Calculated properties

monoclinic Mn4CoGa [C2/m] by PET-OMat-S (machine-learned potential) => lowest optical phonon at the zone centre (negative if imaginary) 148.6 cm⁻¹
LaAlRu2O6 [R3] by SevenNet-0 (machine-learned potential) => lowest optical phonon at the zone centre (negative if imaginary) 94.76 cm⁻¹
BaNiCu2 [R3m] by MACE-MPA-0 (machine-learned potential) => lowest optical phonon at the zone centre (negative if imaginary) 43.44 cm⁻¹
rhombohedral SrRuCuZn [R3m] by HSE => lowest optical phonon at the zone centre (negative if imaginary) 60.90 cm⁻¹
tetragonal Au6NiBi [P4/mmm] by HSE03 => lowest optical phonon at the zone centre (negative if imaginary) 22.07 cm⁻¹
Co2Ga2Se5 [P-3m1] by rVV10 => lowest optical phonon at the zone centre (negative if imaginary) -56.98 cm⁻¹
orthorhombic WOs3 [Pmmn] by GGA-PBEsol => lowest optical phonon at the zone centre (negative if imaginary) 113.1 cm⁻¹
triclinic C10H24Cu2N4O8 [P-1], pressurized to 8 GPa by CHGNet 0.3.0+D3(BJ) (machine-learned potential) (remark: not the ground state) => lowest optical phonon at the zone centre (negative if imaginary) 69.11 cm⁻¹
tetragonal V3Ir2 [P4/mmm] by PET-OMat-S (machine-learned potential) => lowest optical phonon at the zone centre (negative if imaginary) 50.75 cm⁻¹
cubic Ba2WAlO6 [Fm-3m] by PET-MAD-S 1.6 (machine-learned potential) => lowest optical phonon at the zone centre (negative if imaginary) 155.4 cm⁻¹
cubic Ti3Ir [Fm-3m] by HSE (remark: not the ground state) => lowest optical phonon at the zone centre (negative if imaginary) 165.6 cm⁻¹
trigonal Ti3SbO2 [P-3m1] by HISS => lowest optical phonon at the zone centre (negative if imaginary) 37.12 cm⁻¹
triclinic C32H34N2O2S2 [P-1], pressurized to 3 GPa by r²SCAN+D3(BJ) => lowest optical phonon at the zone centre (negative if imaginary) 49.72 cm⁻¹
tetragonal Sr2LiAuO4 [P4/mmm] by SevenNet-l3i5 (machine-learned potential) => lowest optical phonon at the zone centre (negative if imaginary) 80.52 cm⁻¹
tetragonal MnNi3Co3Pt [P4mm] by PET-OMat-S (machine-learned potential) => lowest optical phonon at the zone centre (negative if imaginary) 111.8 cm⁻¹
monoclinic C32H16O6 [P2_1/c], pressurized to 2 GPa by r²SCAN+D3(BJ) => lowest optical phonon at the zone centre (negative if imaginary) 21.56 cm⁻¹
rhombohedral ordered SnS0.2Te0.8 [R3m] by SevenNet-l3i5 (machine-learned potential) => lowest optical phonon at the zone centre (negative if imaginary) 25.67 cm⁻¹
BaMg2Si2O7 [C2/c] by GGA-PBEsol => lowest optical phonon at the zone centre (negative if imaginary) 58.52 cm⁻¹
Zr2NbNi4Si4 [Imm2] by MACE-MPA-0 (machine-learned potential) => lowest optical phonon at the zone centre (negative if imaginary) 104.4 cm⁻¹
Ba2PdAg3Ga4 [P-4m2] by GGA-PBEsol => lowest optical phonon at the zone centre (negative if imaginary) 29.74 cm⁻¹
orthorhombic In2BPAs2 [Imm2] by SevenNet-l3i5 (machine-learned potential) => lowest optical phonon at the zone centre (negative if imaginary) 44.89 cm⁻¹
rhombohedral ordered GeS0.5Te0.5 [R3m], -0.75% (0001) biaxial strain by MACE-MPA-0 (machine-learned potential) (remark: doubtful: it relaxed to a cell whose proportions differ from the given one's by over 8%) => lowest optical phonon at the zone centre (negative if imaginary) 62.59 cm⁻¹
trigonal Zn2NiO3 [P-3m1] by rigid-ion Morse (force field) => lowest optical phonon at the zone centre (negative if imaginary) 138.2 cm⁻¹
trigonal La2NOCl [P3m1] by GGA-PBEsol => lowest optical phonon at the zone centre (negative if imaginary) 108.3 cm⁻¹
Sc3GaAl3P7 [R3m] by PET-MAD-S 1.6 (machine-learned potential) => lowest optical phonon at the zone centre (negative if imaginary) 11.58 cm⁻¹
orthorhombic TaMn2AlB4 [Pmmm] by MACE-MPA-0 (machine-learned potential) => lowest optical phonon at the zone centre (negative if imaginary) 133.9 cm⁻¹
tetragonal XeF2 [I4/mmm] by r²SCAN+D3(BJ) => lowest optical phonon at the zone centre (negative if imaginary) 116.7 cm⁻¹
hexagonal Mo3Ir2Ni [P-6m2] by HSE => lowest optical phonon at the zone centre (negative if imaginary) 63.36 cm⁻¹
hexagonal Hf4Ni3 [P6/mmm] by MACE-MPA-0 (machine-learned potential) => lowest optical phonon at the zone centre (negative if imaginary) 54.65 cm⁻¹
tetragonal SrMg4Ge3 [P4/mmm] by HSE => lowest optical phonon at the zone centre (negative if imaginary) 63.10 cm⁻¹
cubic CaLaIn4 [F-43m] by GGA-PBEsol => lowest optical phonon at the zone centre (negative if imaginary) 41.06 cm⁻¹
monoclinic ZrNi3Ge2Si2 [Pm] by GGA-PBEsol => lowest optical phonon at the zone centre (negative if imaginary) 72.36 cm⁻¹